Co on Si's site in diamond cubic Si (space group Fd-3m) (in its lowest form at each charge) was studied in r2SCAN meta-GGA, where its isotropic elastic dipole in charge state -2 with the Fermi level at the VBM (positive for lattice expansion) equals -2.7 eV.

Within HSE06 hybrid DFT, a magnesium vacancy in MgO (in its lowest form at each charge) (remark: not checked against measurements) is found to have an isotropic elastic dipole in charge state -2 with the Fermi level at the VBM (positive for lattice expansion) of 4.9 eV.